compound, case, theory, remark, thermodynamic charge-state transition energy (+2/+1) measured from the valence band top of 4H-SiC [eV], thermodynamic charge-state transition energy (+2/0) measured from the valence band top of 4H-SiC [eV]
carbon interstitial (C_i) in the vicinity of the SiO2–4H-SiC(1-100) interface, "within the a-SiO2 film, 5.7 Å away from interface no. 1, (1 O, 1 Si)-coordinated at net charge +2, (1 O, 2 Si)-coordinated at net charge -2", DFT-r2SCAN, one site in one model; one charge is only metastable; includes a wider rearrangement of the stack; its depth differs with its charge; the same calculation in HSE06 missed its lab check, -0.11, -0.01